First-principles data

GaNaBr3 (P2_1/m)
functional: r²SCAN+rVV10 shifted to the HSE06 gap
photon energy at which the direct absorption coefficient reaches 1 μm⁻¹: 4.21 eV
theoretical absorption edge offset above Eg: 0.01 eV
photon energy at which the direct absorption coefficient reaches 10 μm⁻¹: 4.40 eV
589 nm absorption coefficient due to k-conserving transitions: 0.00 per μm
ideal solar cell efficiency for a 0.5 μm thick absorber with direct absorption only: 0.0 %